Calculated properties

r2SCAN+rVV10 gives the reaction N-H* + Zr(NMe2)4 → N-Zr(NMe2)3* + HNMe2 (first ligand exchange) on TiN(111) surface with every next-layer N site occupied by NH (0.93 nm² supercell) (remark: not checked against measurements) an adsorption energy before reaction, E(adsorbed) − E(separated) of -0.98 eV, an energy of the separated products relative to the separated reactants of -1.12 eV, a reaction energy from separated reactants to separated products, best site found of -1.51 eV, a reaction energy from separated reactants to adsorbed products, before desorption of -1.24 eV and an energy cost of desorbing the gaseous product from the surface of 0.12 eV.
r2SCAN meta-GGA predicts that an O vacancy with added H and F near the interface of HfO2/SiO2 on Si0.75Ge0.25(001) strained to Si (a-SiO2 region, distance d = 0.1 Å from interface 1, SiO2 on the top Si0.75Ge0.25(001) face) (remark: one site in one model; this method missed its lab check) has a r(Si-H) at charge 0 of 1.487 Å, a harmonic-approximation Si-H stretch wavenumber ν̃ at q = 0 of 2157 cm⁻¹, an anharmonic Si-H stretch vibration wavenumber, q = 0 of 2075 cm⁻¹, a harmonic Si–²H stretching frequency, charge state 0 of 1552 cm⁻¹ and an anharmonic Si-D LVM wavenumber, q = 0 of 1509 cm⁻¹.
rev-vdW-DF2 gives the reaction Al(CH3CH(CH2)CH3)3* + CuI* → Al(CH3CH(CH2)CH3)3I* + Cu* on Al/Cu-terminated θ-CuAl2(101) (remark: this method missed its lab check; only an estimate, as no saddle converged) an E_act vs. separately adsorbed reactants of 0.37 eV.
r2SCAN on r2SCAN+rVV10 geometries gives a surface N atom (bonded to 3 Al, and to Sn of the adsorbate; 0.1 Å above the adsorbate-free surface's top heavy atom) beside reacted Sn(NMe2)4 (split into C4H12N2Sn (on Al and N), C2H6N (on Al and N) and C2H6N (on Al)) on pristine AlN (10-10) facet (adsorbed at an areal density of 0.59/nm²) (remark: other products may be lower) a net Bader charge of the nitrogen atom in the ground state of -2.22 e and a final-state Bader charge of N, including the core-hole charge of -1.70 e.
HSE06 hybrid DFT gives a V_O–NH complex near the o-HfO2(100)/a-SiO2 interface (0.7 Å beyond interface 1, inside orthorhombic HfO2) (remark: one site in one model; the passivant doesn't stay bonded at the defect; its depth differs with its charge; this method missed its lab check) a trap energy above the o-HfO2 valence band maximum, +4/+2 transition of 2.09 eV and a trap energy above the o-HfO2 valence band maximum, +2/0 transition of 2.40 eV.
RPBE on rescaled r2SCAN geometries gives an extra C atom in amorphous Ta4N (in one cell, at the highest saddle of the easiest endless path, with nearby atoms Ta 2.00, Ta 2.04, Ta 2.08, Ta 2.11 Å away, without zero-point energy) (remark: not checked against measurements; for H in metallic glasses such barriers are mostly above the measured ones; a learned potential made the glass) an activation energy for permeation per atom, referenced to carbon in diamond of 1.02 eV and an activation energy for diffusion Q_d of 2.53 eV.
r2SCAN on HSE06 geometries gives titanium on the zirconium site paired with an oxygen vacancy (Ti_Zr–V_O) in monoclinic ZrO2 (space group P2_1/c, #14) (charge 0, spin 1, on the O site with 3 Zr at a mean 2.09 Å, about C1 symmetry, nucleus: Ti with 6 O at 2.04 to 2.28 Å, part of the defect and with the most spin) (remark: not checked against measurements; the sign means little, as η is near 1) a quadrupole coupling constant eQV_zz/h for titanium-47 of 30.1 MHz.
r2SCAN + harmonic transition-state theory predicts that oxygen diffusing interstitially in trigonal W2C (space group P-31m, #162) (fast-diffusion direction, which lies in the (001) plane, H2O/H2 atmosphere at 1 bar per gas, dilute-limit model excluding compound formation) (remark: not checked against measurements) has a base-10 logarithm of the permeability in atoms per meter per second at 100 °C of -19.0, a base-10 logarithm of the permeability in atoms per meter per second at 400 °C of -1.7 and a base-10 logarithm of the permeability in atoms per meter per second at 800 °C of 6.4.
DFT (PBEsol) gives Co at a Mo site of the coincidence interface joining the (110) face of tetragonal MoSi2 to the (0001) face of β-Si3N4 (one impurity atom per 0.53 nm², near-coincidence match of 3:1 surface cells, in-plane rotation 29.9°, misfit accommodated by straining Si3N4 3.1% and 2.8%) (remark: not checked against measurements; an idealized interface, with no sites tried inside the Si3N4) an E_seg,min (from a substitutional site in bulk MoSi2, negative if bound) of -3.01 eV.
r2SCAN ΔSCF gives a hydroxyl's O at interstitial H (charge -1; with two electrons trapped on metals) in a-InGaZnO (In:Ga:Zn = 1:2:1) (remark: a learned potential made the glass; without the cell's charged background, about 0.2 eV higher per unit of positive charge; some sites may ionize in a larger cell; most sites include a lasting rearrangement of the glass; most sites are probably less stable than at charge +1) an avg. ΔBE(O 1s) (33 sites, vs. mean O BE of the defect-free film) of 1.03 eV, an O 1s chemical shift with respect to the average O 1s binding energy in the defect-free film, lowest of 33 sites of -0.06 eV, a ΔBE(O 1s) relative to the O mean in the defect-free film (max of 33 sites) of 2.12 eV, an average O 1s binding energy shift of the 4 O atoms coordinated by 2 Ga, with respect to the O average in the defect-free film of 1.61 eV, an O 1s core-level binding energy shift relative to the O average in the defect-free film, averaged over the 5 sites bonded to 1 Ga and 1 Zn of 0.99 eV and an O 1s core-level binding energy shift relative to the O average in the defect-free film, averaged over the 5 sites bonded to 2 In and 1 Ga of 1.19 eV.
harmonic transition-state theory on r2SCAN+rVV10//rev-vdW-DF2 predicts that the reaction Ru(C6H6)(tmm)* → Ru(cyclo[CCHCHCHCHCH])(tmm)* + H* on Ru(0001) precovered with 10.1 O per nm² (1.59 nm² cell, tmm: trimethylenemethane) (remark: the same calculation in rev-vdW-DF2 missed its lab check on clean surfaces' barriers; any barrier to entering the layer is left out; may be too fast, as any rise to the separated fragments isn't counted) has a common logarithm of the reaction probability per surface collision from the gas phase at 300 °C, layer blocking not included of -0.5.
LAK on r2SCAN geometries gives an O atom (bonded to 2 Ga and 1 Zn; 3.06 Å from the defect) at an O vacancy (charge +2; the missing O was bonded to 3 Ga; nearest metals Ga at 2.3 Å, Ga at 2.3 Å, Ga at 2.9 Å, Zn at 3.0 Å and Ga at 3.0 Å) in amorphous In-Ga-Zn oxide (In:Ga:Zn = 1:4:1) (remark: such values missed their lab check; a learned potential made the glass; includes a lasting rearrangement of the glass; the sign means little, as η is near 1) a ¹⁷O C_Q of -4.35 MHz.
rev-vdW-DF2//r2SCAN+rVV10 gives the reaction O-H* + O-Ta(NMe2)4* → (O)2Ta(NMe2)3* + HNMe2 (later ligand exchange; following O-H* + Ta(NMe2)5 → O-Ta(NMe2)4* + HNMe2; the grafted Ta is bonded to one O and one OH of the surface) on amorphous Ta2O5 surface with an OH density of 4.7 nm⁻² (1.27 nm² supercell) (remark: r2SCAN+rVV10 missed its lab check on barriers; one patch of a glass that a learned potential made) an energy barrier measured from the start of the path of 0.00 eV, a reverse activation energy from the adsorbed products of 0.86 eV and an E_a,overall incl. desorption (largest energy increase from any state to a later one) of 0.93 eV.
r2SCAN with half a core hole predicts that an O atom (neighbours Ga at 1.85 Å (which has 4 O), Ga at 1.87 Å (4 O), Ga at 1.95 Å (5 O); 3.12 Å from the defect) at an O vacancy (charge 0; the missing O was bonded to 3 Ga; nearest metals Ga at 1.6 Å, Ga at 1.7 Å, Ga at 1.8 Å, Ga at 3.2 Å and Ga at 3.4 Å) in glassy Ga2O3 (remark: such values missed their lab check; a learned potential made the glass) has an O K-edge onset energy relative to that of the same atom in the defect-free cell of 0.02 eV and an O K-edge XANES centroid shift (same atom, with defect minus without) of -0.11 eV.
transition-state theory on HSE06-D3(BJ)//r2SCAN+rVV10 predicts that the reaction O-SiH3* + iPrOH → O-SiH2(OiPr)* + H2 (co-reactant's ligand exchange; following O-H* + SiH3(NiPr2) → O-SiH3* + HNiPr2; the grafted Si is bonded to one O of the surface) on α-cristobalite SiO2(101) with 4.9 single silanols per nm² (1.63 nm² cell) (remark: r2SCAN+rVV10 missed its lab check on barriers; a higher saddle may lie on the way) has a decadic logarithm of the unimolecular rate constant (s⁻¹) for reaction of the adsorbed complex at 300 °C of 0.0 and a decadic logarithm of the unimolecular rate constant (s⁻¹) for reaction of the adsorbed complex at 400 °C of 1.7.
ωB97M-V//r2SCAN+rVV10 gives NF3 adsorbed on the hydroxylated bixbyite In2O3 (111) surface (3.4 bridging OH nm⁻²) (coverage 0.56 × 10¹⁴ cm⁻², molecular state) (remark: not checked against measurements; at best metastable, as a reacted form is lower in r2SCAN+rVV10) an energy of adsorption, negative when adsorption is favorable of -0.38 eV.